MgHg₂ZnSe₄ (space group Aem2); r²SCAN (remark: doubtful: it includes the strain energy of another functional's geometry); E_f -0.68 eV per atom
Al₃BP₃Sb (space group Amm2); r²SCAN; E_f -0.40 eV per atom